Relaxed structures from a DFT study of a Si vacancy near the interface of SiO2 on relaxed Si0.25Ge0.75(001)

They can include metastable forms and reference structures, such as a clean host or a free molecule. Learned potentials proposed many of the starting structures, and made any amorphous part.

A periodic cell (Ge70H4O72Si65, charge -3, net moment 1 μB), relaxed in r2SCAN:
211
Lattice="11.2212 0 0 0 11.2212 0 0.0683 0.5976 30.4881" pbc="T T T"
O 10.575 5.541 0.06
O 11.143 0.324 0.317
O 5.379 9.293 0.434
O 3.578 11.127 0.409
Ge 6.683 1.176 0.498
Ge 1.679 7.417 0.482
Si 4.806 4.815 0.704
Si 6.686 6.381 0.709
Si 0.979 1.484 0.806
Si 10.095 10.379 0.82
Si 9.641 4.486 0.882
Si 5.893 8.371 1.706
Si 2.772 0.374 1.807
Ge 5.677 2.939 1.93
Ge 2.922 5.81 1.87
Ge 8.356 0.188 2.03
Ge 0.107 8.65 1.956
Ge 11.062 3.037 2.101
Ge 8.319 5.754 2.303
Ge 4.176 1.602 3.323
Ge 1.464 4.41 3.336
Ge 4.318 7.268 3.279
Ge 7.05 9.819 3.316
Ge 1.597 10.031 3.31
Ge 9.866 7.273 3.418
Ge 9.723 1.599 3.522
Ge 7.027 4.2 3.587
Ge 5.599 0.095 4.692
Si 2.926 8.626 4.744
Ge 0.051 0.14 4.753
Si 2.839 3.009 4.759
Ge 0.039 5.793 4.781
Ge 5.587 5.754 4.799
Si 8.483 8.617 4.824
Si 8.449 2.946 4.993
Ge 1.447 1.604 6.146
Ge 1.482 7.232 6.128
Ge 7.006 1.496 6.201
Si 4.187 4.37 6.178
Si 9.871 4.387 6.214
Ge 7.076 7.178 6.161
Si 4.241 9.979 6.159
Si 9.861 9.986 6.174
Ge 2.858 0.162 7.56
Ge 0.039 2.991 7.594
Ge 5.606 2.978 7.57
Ge 2.836 5.784 7.572
Ge 8.474 5.771 7.601
Ge 0.028 8.599 7.567
Ge 5.64 8.609 7.561
Ge 8.473 11.355 7.599
Ge 4.22 1.588 9.027
Ge 9.839 1.598 9.029
Ge 1.454 4.375 9.024
Ge 7.052 4.356 9.019
Ge 4.238 7.199 8.998
Ge 9.836 7.216 9.034
Ge 1.449 9.983 9.011
Ge 7.072 9.953 9.027
Si 2.866 3.01 10.425
Si 8.512 3.044 10.434
Ge 11.214 5.742 10.431
Ge 5.674 5.827 10.431
Si 8.389 8.542 10.444
Si 2.854 8.591 10.398
Ge 5.663 11.397 10.428
Ge 11.236 11.37 10.441
Si 9.814 9.91 11.75
Ge 1.465 1.617 11.803
Ge 7.102 1.653 11.807
Si 4.266 4.382 11.772
Ge 1.432 7.185 11.78
Si 4.248 9.961 11.753
Si 9.749 4.49 11.88
Ge 7.274 6.955 11.959
Ge 5.641 8.501 13.113
Ge 11.207 3.05 13.201
Ge 5.785 3.189 13.222
Ge 2.836 5.717 13.187
Ge 11.05 8.408 13.173
Ge 2.918 11.386 13.178
Ge 8.491 11.359 13.162
Ge 9.49 6.632 14.245
Ge 1.346 9.903 14.342
Ge 4.406 1.67 14.531
Ge 7.279 4.752 14.546
Ge 7.07 9.896 14.529
Ge 9.83 1.608 14.627
Ge 4.164 7.186 14.616
Ge 1.446 4.342 14.719
Ge 8.512 8.385 15.818
Si 8.388 3.049 15.937
Si 2.637 8.571 15.863
Ge 0.076 11.311 15.901
Ge 5.764 11.369 15.95
Si 2.903 2.867 16.011
Ge 11.147 5.814 16.022
Ge 5.582 5.874 16.106
Si 10.311 9.448 17.032
Ge 3.761 10.354 16.964
Si 2.036 0.843 17.063
Si 0.813 7.771 17.187
Si 7.231 1.548 17.29
Ge 9.909 4.175 17.445
Si 4.262 4.303 17.357
Si 7.017 7.359 17.403
H 10.893 3.147 18.033
O 8.404 0.892 18.294
O 7.708 6.283 18.424
H 3.958 10.011 18.444
Si 5.553 2.665 18.477
O 3.292 5.031 18.538
O 6.476 8.539 18.462
O 9.876 9.893 18.588
O 1.86 0.8 18.744
O 1.023 7.653 18.865
O 4.374 1.607 18.958
Si 8.882 5.477 19.177
Si 9.018 11.042 19.32
Si 2.936 1.558 19.677
O 0.884 5.175 19.712
Si 2.375 4.58 19.78
O 9.936 6.58 19.782
O 2.274 2.999 19.926
O 6.213 3.147 19.899
Si 0.318 6.677 19.933
Si 6.669 9.145 19.935
O 7.74 10.345 20.056
O 9.999 0.56 20.425
O 8.17 4.8 20.502
O 5.236 9.689 20.52
Si 6.721 4.241 20.938
O 5.598 5.408 21.033
O 7.152 7.989 20.998
O 3.201 0.92 21.137
O 2.984 5.094 21.191
O 3.98 7.489 21.259
O 0.664 7.16 21.452
Si 4.235 5.951 21.682
Si 4.436 8.965 21.729
Si 10.571 11.427 21.895
O 3.141 9.786 22.225
O 10.059 9.918 22.154
O 0.956 11.41 22.18
Si 2.569 11.306 22.341
O 6.854 3.488 22.365
Si 6.944 7.963 22.596
O 5.541 8.738 22.931
O 9.918 1.211 22.988
Si 0.512 6.887 23.023
O 6.919 6.446 23.146
O 4.252 5.824 23.305
O 11.032 5.467 23.357
O 8.149 8.649 23.388
Si 9.672 9.114 23.48
O 10.76 7.967 23.716
O 3.1 0.636 23.781
O 1.936 6.972 23.778
Si 6.58 3.036 23.874
O 5.199 2.221 24.041
Si 9.338 1.933 24.304
O 7.725 1.981 24.315
O 9.857 3.44 24.325
Si 3.22 6.287 24.459
Si 10.149 4.979 24.618
Si 7.184 5.899 24.645
Si 4.086 1.365 24.838
O 6.588 4.392 24.788
O 8.786 5.824 24.835
O 9.688 10.049 24.766
O 2.808 4.989 25.319
O 3.924 7.371 25.43
O 9.819 1.208 25.676
O 3.198 2.416 25.68
O 6.525 6.964 25.692
O 4.772 11.564 25.915
O 10.99 5.12 25.985
Si 10.24 10.9 25.977
O 0.634 10.781 26.093
Si 3.23 3.86 26.384
Si 5.189 7.575 26.419
O 5.226 9.145 26.844
O 4.668 4.177 27.044
Si 4.524 10.577 27.196
O 9.598 10.299 27.338
O 2.915 10.434 27.349
Si 1.435 11.031 27.486
O 2.197 3.841 27.601
Si 10.742 5.081 27.575
O 1.333 1.383 27.791
O 5.003 6.698 27.767
O 9.235 5.581 27.916
O 10.955 3.562 28.143
Si 5.247 5.149 28.198
O 0.591 6.108 28.239
O 6.814 4.758 28.299
Si 1.19 2.871 28.386
O 5.055 11.162 28.626
Si 10.311 9.754 28.688
O 0.651 10.229 28.651
O 10.352 8.155 28.848
Si 8.08 5.432 29.043
Si 0.196 7.081 29.489
O 4.528 4.944 29.627
H 7.423 2.307 29.722
O 7.539 6.832 29.699
O 1.583 2.841 29.939
O 9.503 10.398 29.917
O 8.676 4.472 30.22
Si 5.111 11.341 30.277
H 2.742 9.026 30.4

A periodic cell (Ge70H4O72Si65, charge +2), relaxed in r2SCAN:
211
Lattice="11.2212 0 0 0 11.2212 0 0.0683 0.5976 30.4881" pbc="T T T"
O 10.572 5.58 0.043
O 11.163 0.335 0.362
Ge 1.663 7.421 0.411
O 5.409 9.308 0.448
Ge 6.692 1.185 0.483
O 3.604 11.124 0.452
Si 4.802 4.832 0.708
Si 6.706 6.385 0.709
Si 1.007 1.495 0.813
Si 10.101 10.388 0.799
Si 9.664 4.513 0.862
Si 5.911 8.386 1.705
Si 2.795 0.381 1.823
Ge 2.911 5.845 1.846
Ge 5.692 2.952 1.92
Ge 0.122 8.65 1.929
Ge 8.363 0.209 2.017
Ge 11.082 3.065 2.096
Ge 8.347 5.772 2.312
Ge 4.199 1.626 3.327
Ge 1.481 4.436 3.319
Ge 4.307 7.29 3.263
Ge 7.075 9.845 3.315
Ge 1.596 10.032 3.297
Ge 9.885 7.304 3.411
Ge 9.73 1.627 3.495
Ge 7.039 4.217 3.569
Ge 5.614 0.112 4.692
Ge 0.062 0.163 4.733
Si 2.938 8.644 4.744
Si 2.856 3.038 4.757
Ge 0.056 5.811 4.777
Ge 5.59 5.781 4.778
Si 8.501 8.648 4.834
Si 8.461 2.97 4.985
Ge 1.454 1.63 6.125
Ge 7.08 7.198 6.141
Ge 1.497 7.253 6.122
Ge 7.022 1.522 6.186
Si 4.202 4.402 6.168
Si 9.881 4.415 6.198
Si 4.25 10.001 6.152
Si 9.884 10.03 6.176
Ge 2.865 0.186 7.548
Ge 8.495 0.184 7.603
Ge 0.056 3.022 7.579
Ge 5.617 2.997 7.559
Ge 2.854 5.809 7.581
Ge 8.48 5.798 7.588
Ge 0.053 8.625 7.565
Ge 5.654 8.627 7.553
Ge 4.217 1.624 9.001
Ge 9.86 1.659 9.033
Ge 1.458 4.404 9.011
Ge 7.067 4.373 8.998
Ge 4.244 7.24 8.999
Ge 9.851 7.237 9.008
Ge 1.468 10.016 9.003
Ge 7.086 9.991 8.993
Si 2.866 3.033 10.415
Ge 5.643 5.787 10.405
Ge 11.233 5.786 10.425
Si 2.863 8.626 10.42
Si 8.462 8.634 10.411
Ge 0.042 11.419 10.422
Ge 5.669 11.418 10.397
Si 8.495 3.066 10.461
Si 4.249 10.035 11.739
Ge 7.089 1.64 11.8
Ge 1.463 1.663 11.796
Si 4.23 4.411 11.78
Ge 1.45 7.192 11.789
Ge 7.054 7.242 11.787
Si 9.832 10.011 11.758
Si 9.831 4.476 11.886
Ge 11.2 8.61 13.136
Ge 2.945 11.457 13.143
Ge 11.238 3.044 13.233
Ge 5.687 3.101 13.186
Ge 2.822 5.734 13.22
Ge 5.609 8.631 13.182
Ge 8.475 11.36 13.227
Ge 8.5 5.987 13.327
Ge 1.466 10.014 14.406
Ge 4.357 1.649 14.579
Ge 9.841 1.621 14.643
Ge 4.133 7.252 14.603
Ge 7.113 9.875 14.611
Ge 1.436 4.363 14.732
Ge 7.095 4.496 14.68
Ge 9.843 7.504 14.894
Si 2.702 8.632 15.932
Ge 0.087 11.336 15.926
Si 8.455 3.039 16.028
Ge 5.452 5.8 16.034
Ge 5.786 11.354 15.994
Si 2.852 2.85 16.058
Ge 11.246 5.844 16.177
Si 10.403 9.338 16.874
Ge 3.8 10.392 17.062
Si 2.027 0.827 17.156
Si 7.216 1.547 17.332
Si 0.945 7.785 17.312
Si 4.216 4.239 17.429
Ge 9.935 4.215 17.532
Si 6.615 7.117 17.698
H 10.946 3.171 18.02
O 8.441 0.873 18.224
O 7.795 6.298 18.349
O 9.577 9.7 18.257
O 3.286 5.072 18.529
O 6.318 8.445 18.538
H 4.003 10.038 18.531
Si 5.558 2.644 18.571
O 1.861 0.784 18.808
O 4.365 1.615 19.037
O 1.08 7.736 18.964
Si 8.986 10.915 19.188
Si 8.927 5.52 19.267
O 0.884 5.241 19.679
Si 2.911 1.577 19.76
O 2.246 3.033 19.849
Si 2.362 4.617 19.796
O 9.964 6.662 19.774
O 6.291 3.204 19.895
O 7.672 10.312 19.919
Si 0.347 6.735 20.017
Si 6.598 9.135 20.023
O 10.067 11.511 20.256
O 8.144 4.902 20.542
O 5.188 9.704 20.575
Si 6.708 4.29 21.003
O 5.562 5.435 21.005
O 7.129 7.995 21.048
O 3.145 0.977 21.218
O 2.977 5.099 21.192
O 3.951 7.5 21.27
O 0.676 7.175 21.521
Si 4.213 5.968 21.721
Si 4.387 8.966 21.799
Si 10.528 11.311 21.823
O 10.012 9.814 22.126
O 0.903 11.359 22.156
O 3.099 9.802 22.252
O 6.816 3.509 22.388
Si 2.508 11.312 22.405
Si 6.916 7.947 22.67
O 9.797 1.152 22.802
O 5.507 8.724 22.97
Si 0.53 6.895 23.109
O 6.894 6.416 23.166
O 4.237 5.82 23.325
O 11.096 5.453 23.395
O 8.119 8.637 23.446
Si 9.652 9.086 23.515
O 3.033 0.642 23.831
O 1.966 7.028 23.818
O 10.735 7.943 23.772
Si 6.555 3.009 23.902
O 5.163 2.21 24.036
O 9.812 3.416 24.092
Si 9.315 1.9 24.164
O 7.703 1.935 24.267
Si 3.228 6.301 24.507
Si 10.141 4.9 24.58
Si 7.195 5.864 24.674
O 9.713 10.078 24.745
O 6.588 4.361 24.818
O 8.801 5.78 24.805
Si 4.056 1.371 24.867
O 2.782 5.005 25.34
O 9.893 1.246 25.533
O 3.968 7.367 25.46
O 3.184 2.432 25.707
O 6.558 6.943 25.717
Si 10.277 10.952 25.939
O 4.757 11.566 25.924
O 10.93 4.913 25.984
O 0.664 10.807 26.09
Si 3.207 3.876 26.405
Si 5.231 7.579 26.449
O 5.264 9.152 26.859
O 4.645 4.204 27.063
Si 4.533 10.571 27.2
O 9.613 10.396 27.314
O 2.929 10.411 27.377
Si 1.456 11.029 27.493
O 2.174 3.861 27.623
Si 10.709 5.008 27.573
O 1.366 1.377 27.833
O 5.043 6.717 27.808
O 9.209 5.532 27.919
O 10.951 3.536 28.241
Si 5.232 5.158 28.218
O 0.535 6.104 28.178
Si 1.204 2.863 28.414
O 6.784 4.724 28.364
Si 10.304 9.79 28.647
O 5.06 11.171 28.637
O 0.652 10.227 28.653
O 10.318 8.184 28.804
Si 8.067 5.409 29.052
Si 0.153 7.093 29.409
H 7.456 2.341 29.738
O 4.5 4.972 29.653
O 7.55 6.824 29.717
O 9.51 10.416 29.908
O 1.633 2.841 29.968
O 8.672 4.478 30.258
Si 5.12 11.345 30.268
H 2.751 9.043 30.404

A periodic cell (Ge70H4O72Si65, charge +2), relaxed in r2SCAN:
211
Lattice="11.2212 0 0 0 11.2212 0 0.0683 0.5976 30.4881" pbc="T T T"
O 10.52 5.601 0.063
O 11.133 0.324 0.359
Ge 1.635 7.411 0.422
Ge 6.657 1.175 0.494
O 5.385 9.29 0.455
O 3.575 11.097 0.467
Si 4.774 4.82 0.707
Si 6.68 6.365 0.709
Si 0.983 1.48 0.808
Si 10.073 10.372 0.789
Si 9.639 4.505 0.874
Si 5.882 8.362 1.708
Si 2.757 0.361 1.83
Ge 2.88 5.829 1.848
Ge 5.652 2.937 1.922
Ge 0.085 8.637 1.928
Ge 8.333 0.189 2.01
Ge 11.059 3.049 2.093
Ge 8.306 5.747 2.322
Ge 4.159 1.608 3.331
Ge 1.45 4.419 3.323
Ge 4.274 7.271 3.269
Ge 7.041 9.824 3.314
Ge 1.555 10.015 3.305
Ge 9.848 7.283 3.406
Ge 9.697 1.608 3.491
Ge 6.995 4.196 3.579
Ge 0.014 0.139 4.735
Si 2.895 8.623 4.742
Ge 5.574 11.309 4.683
Si 2.814 3.014 4.756
Ge 0.013 5.791 4.77
Ge 5.547 5.756 4.78
Si 8.462 8.62 4.824
Si 8.423 2.944 4.981
Ge 1.407 1.608 6.125
Ge 1.449 7.23 6.122
Ge 7.035 7.177 6.142
Ge 6.976 1.497 6.183
Si 4.156 4.377 6.171
Si 9.838 4.393 6.195
Si 4.204 9.982 6.152
Si 9.834 9.997 6.174
Ge 2.819 0.169 7.542
Ge 5.605 8.607 7.543
Ge 5.568 2.969 7.551
Ge 11.226 2.995 7.57
Ge 2.798 5.781 7.566
Ge 8.438 5.777 7.578
Ge 11.222 8.598 7.562
Ge 8.431 11.355 7.587
Ge 4.164 1.604 9.008
Ge 9.807 1.603 8.996
Ge 7.016 4.349 8.983
Ge 1.411 4.376 9.01
Ge 4.184 7.21 8.984
Ge 9.801 7.209 9.014
Ge 1.415 9.997 8.998
Ge 7.013 9.97 9.004
Si 2.813 3.012 10.42
Si 8.437 2.992 10.395
Ge 5.574 5.757 10.379
Ge 11.187 5.752 10.416
Si 2.816 8.61 10.398
Si 8.391 8.604 10.397
Ge 5.594 11.396 10.41
Ge 11.213 11.399 10.414
Si 9.755 9.99 11.726
Ge 1.413 1.638 11.812
Ge 7.015 1.634 11.791
Si 9.806 4.345 11.802
Si 4.18 4.388 11.79
Ge 1.433 7.153 11.78
Ge 6.977 7.206 11.764
Si 4.16 10.018 11.759
Ge 11.166 8.63 13.086
Ge 5.621 3.08 13.2
Ge 8.357 5.749 13.155
Ge 5.485 8.56 13.185
Ge 2.832 11.413 13.193
Ge 8.477 11.409 13.195
Ge 11.205 3.015 13.263
Ge 2.816 5.741 13.252
Ge 10.003 6.973 14.417
Ge 6.853 10.104 14.409
Ge 1.318 10.005 14.499
Ge 4.258 1.649 14.591
Ge 9.81 1.608 14.7
Ge 1.43 4.362 14.749
Ge 6.981 4.484 14.717
Ge 4.088 7.223 14.726
Si 8.4 3.04 16.019
Si 2.558 8.626 15.994
Ge 5.686 11.385 16.049
Si 2.867 2.917 16.12
Ge 11.104 11.233 16.069
Ge 11.202 5.856 16.228
Ge 5.709 6.074 16.163
O 8.595 8.52 16.877
Ge 3.688 10.391 17.086
Si 1.926 0.855 17.197
Si 7.211 1.544 17.363
Si 4.353 4.39 17.435
Si 0.699 7.926 17.377
Si 9.959 9.428 17.409
Ge 9.881 4.197 17.54
Si 7.32 7.598 17.465
H 10.931 3.162 17.966
O 8.42 0.837 18.249
O 7.871 6.372 18.355
O 3.368 5.157 18.537
O 6.486 8.571 18.47
Si 5.564 2.674 18.58
H 3.945 10.049 18.55
O 1.829 0.828 18.855
O 4.344 1.63 18.935
O 1.022 7.774 18.99
Si 9.119 10.905 19.18
Si 8.914 5.541 19.272
O 0.936 5.272 19.637
Si 2.935 1.625 19.743
O 2.314 3.096 19.815
Si 2.426 4.679 19.779
O 9.983 6.624 19.849
O 6.231 3.146 19.97
Si 6.706 9.127 19.985
O 7.878 10.234 19.988
Si 0.364 6.73 20.051
O 10.177 11.572 20.242
O 8.134 4.855 20.507
O 5.3 9.729 20.534
Si 6.707 4.27 21.019
O 5.58 5.423 21.032
O 7.158 7.949 21.014
O 3.222 1.054 21.204
O 2.99 5.161 21.196
O 4.018 7.536 21.27
O 0.727 7.175 21.542
Si 4.247 6.002 21.73
Si 4.483 9.008 21.757
Si 10.618 11.36 21.817
O 10.118 9.857 22.115
O 0.992 11.413 22.143
O 3.195 9.859 22.189
O 6.865 3.523 22.417
Si 2.597 11.358 22.378
Si 6.971 7.949 22.636
O 9.873 1.188 22.799
O 5.586 8.765 22.945
Si 0.58 6.925 23.134
O 6.923 6.436 23.184
O 4.264 5.841 23.334
O 11.146 5.487 23.429
O 8.198 8.639 23.373
Si 9.712 9.123 23.488
O 3.11 0.658 23.817
O 2.013 7.069 23.838
O 10.798 7.992 23.785
Si 6.614 3.026 23.931
O 5.221 2.233 24.084
O 9.841 3.45 24.088
Si 9.373 1.925 24.163
O 7.761 1.942 24.278
Si 3.264 6.32 24.519
Si 10.176 4.926 24.594
Si 7.239 5.89 24.688
O 9.709 10.115 24.724
O 6.652 4.379 24.845
O 8.846 5.822 24.814
Si 4.099 1.388 24.882
O 2.792 5.026 25.345
O 9.961 1.272 25.529
O 4.011 7.373 25.478
O 3.195 2.443 25.695
O 6.603 6.962 25.741
Si 10.3 10.964 25.925
O 10.949 4.911 26.006
O 4.772 11.579 25.952
O 0.684 10.782 26.082
Si 3.207 3.884 26.401
Si 5.271 7.588 26.467
O 5.295 9.161 26.881
O 4.644 4.212 27.061
Si 4.544 10.57 27.213
O 9.626 10.407 27.297
O 2.941 10.388 27.379
Si 1.469 11.01 27.487
O 2.173 3.852 27.62
Si 10.708 4.987 27.591
O 1.384 1.36 27.821
O 5.072 6.72 27.823
O 9.204 5.506 27.93
O 10.951 3.508 28.242
Si 5.231 5.155 28.222
O 0.527 6.075 28.219
Si 1.209 2.844 28.407
O 6.776 4.699 28.38
Si 10.304 9.788 28.63
O 0.655 10.22 28.65
O 5.049 11.172 28.657
O 10.315 8.18 28.781
Si 8.059 5.386 29.061
Si 0.127 7.087 29.422
O 4.48 4.967 29.649
H 7.413 2.332 29.747
O 7.539 6.801 29.726
O 9.498 10.403 29.89
O 1.627 2.816 29.966
O 8.662 4.454 30.267
Si 5.095 11.332 30.285
H 2.725 9.034 30.423

A periodic cell (Ge70H4O72Si65, charge -1, net moment 1 μB), relaxed in r2SCAN:
211
Lattice="11.2212 0 0 0 11.2212 0 0.0683 0.5976 30.4881" pbc="T T T"
H 2.694 8.433 0.042
O 10.567 5.581 0.17
O 11.152 0.283 0.369
O 3.574 11.09 0.449
Ge 6.677 1.129 0.518
O 5.375 9.266 0.468
Ge 1.698 7.405 0.576
Si 4.812 4.817 0.71
Si 0.979 1.473 0.782
Si 6.695 6.369 0.775
Si 10.099 10.339 0.849
Si 9.636 4.478 0.924
Si 5.875 8.349 1.746
Si 2.756 0.352 1.824
Ge 5.655 2.9 1.924
Ge 2.925 5.765 1.921
Ge 0.092 8.612 2.016
Ge 8.343 0.134 2.055
Ge 11.056 2.997 2.115
Ge 8.303 5.702 2.375
Ge 4.17 1.557 3.348
Ge 4.307 7.218 3.331
Ge 1.578 10 3.35
Ge 1.455 4.35 3.371
Ge 7.043 9.772 3.364
Ge 9.716 1.546 3.536
Ge 9.859 7.219 3.473
Ge 6.993 4.132 3.614
Ge 5.572 11.25 4.729
Si 2.815 2.934 4.798
Ge 0.021 5.718 4.826
Ge 5.557 5.676 4.838
Si 2.899 8.568 4.778
Ge 0.021 11.299 4.793
Si 8.461 8.542 4.878
Si 8.421 2.872 5.012
Ge 6.989 1.417 6.234
Ge 1.424 1.519 6.188
Si 4.162 4.287 6.223
Si 9.842 4.3 6.245
Ge 7.054 7.076 6.201
Ge 1.464 7.157 6.171
Si 4.215 9.899 6.201
Si 9.842 9.909 6.225
Ge 5.569 2.871 7.609
Ge 11.217 2.891 7.622
Ge 2.801 5.69 7.614
Ge 8.438 5.655 7.649
Ge 5.61 8.499 7.583
Ge 11.228 8.506 7.62
Ge 2.818 11.281 7.607
Ge 8.438 11.261 7.64
Ge 1.407 4.27 9.045
Ge 4.21 7.1 9.036
Ge 7.028 9.844 9.047
Ge 4.187 1.472 9.068
Ge 9.815 1.48 9.068
Ge 7.03 4.208 9.075
Ge 9.805 7.098 9.067
Ge 1.428 9.871 9.083
Si 2.804 2.887 10.433
Ge 5.594 5.653 10.447
Si 8.429 2.82 10.503
Ge 11.18 5.623 10.459
Si 2.84 8.468 10.47
Si 8.396 8.481 10.459
Ge 5.604 11.24 10.463
Ge 11.191 11.258 10.499
Ge 1.432 1.499 11.846
Si 4.188 4.235 11.799
Ge 1.416 7.037 11.815
Si 9.767 9.816 11.842
Ge 7.063 1.358 11.916
Si 9.773 4.232 11.855
Ge 7.018 7.065 11.861
Si 4.225 9.84 11.858
Ge 5.604 2.872 13.168
Ge 2.779 5.556 13.235
Ge 11.108 8.36 13.165
Ge 2.856 11.269 13.219
Ge 11.181 2.868 13.258
Ge 8.476 5.698 13.263
Ge 5.578 8.442 13.317
Ge 8.405 11.062 13.42
Ge 1.309 9.839 14.447
Ge 6.968 4.3 14.608
Ge 9.785 1.445 14.686
Ge 4.282 1.488 14.65
Ge 4.062 7.061 14.669
Ge 1.375 4.218 14.756
Ge 9.628 7.238 14.794
Ge 7.01 9.563 15.005
Si 2.6 8.501 15.945
Si 8.372 2.913 15.964
Ge 5.46 5.625 16.02
Ge 11.177 11.151 16.022
Si 2.746 2.701 16.078
Ge 11.18 5.782 16.052
Ge 5.683 11.27 16.122
Si 8.004 8.458 17.13
Ge 3.675 10.261 17.109
Si 1.912 0.707 17.216
Si 4.125 4.179 17.336
Si 0.779 7.739 17.278
Si 10.189 9.391 17.35
Si 7.203 1.503 17.407
Ge 9.765 4.267 17.37
O 7.993 6.904 17.779
H 10.635 3.273 18.153
O 7.019 9.171 18.316
O 8.431 0.93 18.39
O 3.191 5.058 18.426
Si 5.477 2.635 18.511
H 3.826 9.846 18.569
Si 8.723 5.844 18.804
O 1.805 0.769 18.892
O 4.32 1.53 18.908
O 1.079 7.608 18.917
O 10.056 10.082 18.875
Si 9.126 11.233 19.536
O 9.874 6.693 19.613
Si 2.927 1.597 19.722
Si 2.294 4.642 19.713
O 0.763 5.148 19.652
O 2.292 3.06 19.851
O 6.026 3.212 19.931
Si 0.237 6.66 19.923
Si 6.856 9.403 19.904
O 7.809 5.161 19.984
O 5.327 9.786 20.355
O 7.877 10.58 20.363
O 10.087 0.847 20.571
Si 6.605 4.434 20.787
O 7.213 8.076 20.808
O 5.459 5.547 20.961
O 2.868 5.252 21.093
O 3.907 7.641 21.106
O 3.309 1.13 21.211
O 0.526 7.12 21.443
Si 4.112 6.118 21.601
Si 4.486 9.078 21.562
Si 10.704 11.626 22.011
O 3.232 9.932 22.099
O 6.964 3.733 22.213
O 10.214 10.105 22.215
O 1.089 11.589 22.211
Si 6.998 8.041 22.419
Si 2.689 11.435 22.368
O 5.582 8.786 22.745
O 7.012 6.541 23.011
Si 0.437 6.917 23.031
O 10.112 1.372 23.157
O 4.176 6.001 23.219
O 8.168 8.808 23.17
O 10.989 5.49 23.397
Si 9.677 9.228 23.441
Si 6.628 3.193 23.706
O 10.689 8.017 23.686
O 3.237 0.657 23.824
O 1.868 7.055 23.758
O 5.286 2.304 23.901
O 7.798 2.179 24.157
Si 9.378 2.044 24.421
Si 3.176 6.401 24.429
Si 7.178 6.014 24.538
O 6.537 4.525 24.646
O 9.96 3.508 24.657
Si 10.154 5.087 24.719
Si 4.223 1.479 24.81
O 8.757 5.89 24.842
O 9.581 10.063 24.789
O 2.813 5.089 25.293
O 3.886 7.474 25.407
O 6.49 7.09 25.549
O 3.313 2.545 25.603
O 9.643 1.198 25.78
O 4.895 11.727 25.945
O 11.018 5.41 26.042
O 0.553 10.83 26.047
Si 10.149 10.903 26.002
Si 3.271 3.963 26.35
Si 5.189 7.68 26.347
O 5.236 9.249 26.765
O 4.697 4.313 27.018
Si 4.541 10.673 27.148
O 2.922 10.542 27.204
O 9.582 10.242 27.365
Si 1.422 11.079 27.398
O 2.247 3.865 27.576
Si 10.782 5.172 27.615
O 1.325 1.43 27.712
O 5.082 6.816 27.718
O 9.28 5.661 27.99
O 10.978 3.613 28.061
Si 5.285 5.269 28.174
Si 1.202 2.906 28.326
O 6.84 4.835 28.307
O 0.661 6.088 28.381
O 0.686 10.265 28.597
O 5.012 11.155 28.645
Si 10.359 9.751 28.693
O 10.429 8.16 28.903
Si 8.104 5.474 29.08
O 4.553 5.072 29.606
Si 0.227 7.084 29.589
H 7.447 2.285 29.771
O 7.558 6.855 29.78
O 1.541 2.823 29.9
O 9.546 10.377 29.934
O 8.685 4.484 30.245
Si 5.096 11.307 30.287
